Crystal; Space group; Case; Functional; Surface energy [J m⁻²]
Sc2TeSe; P63/mmc; (11-20) surface, 5.8 Å film; DFT (PBEsol); 0.9
Rh2Pt7; P-31m; (10-10) surface, 4.1 Å film; DFT (PBEsol); 2.5
monoclinic AgBa₄Ge (001) surface; #15; film thickness 12.3 Å; DFT (PBEsol); 0.5
Mg2BiN; R-3m; (11-20) surface, 8.2 Å film; DFT (PBEsol); 1.2